We ran r2SCAN+rVV10 on SiH2Cl2 adsorbed on bare WC(0001), ending in W (coverage 1.14 per nm², intact) (remark: at best metastable, as a reacted form is lower in r2SCAN+rVV10) and found that its closest bonding distance of adsorbate Si to surface W is 2.51 Å, its closest bonding distance of adsorbate Cl to surface W is 2.65 Å, its closest bonding distance of adsorbate H to surface W is 1.84 Å, its largest Si-H bond length change, adsorbed minus free molecule is 0.223 Å and its largest Si-Cl bond length change, adsorbed minus free molecule is 0.135 Å.